Calculated properties

bare Ru(0001), full inhibitor layer of bis(dimethylamino)dimethylsilane (bound by SiMe2(NMe2)2 → SiC6H17N2* + ½ H2), 1.57 nm² cell, 1.9 molecules per nm² by r2SCAN+rVV10 → mean length of the C-Ru bonds to the surface 2.22 Å, mean length of the N-Ru bonds to the surface 2.29 Å, mean Bader charge of a molecule's largest adsorbed fragment -0.36 e, change in the cell's dipole moment from the uninhibited surface (positive if its positive end points outward) 1.86 e Å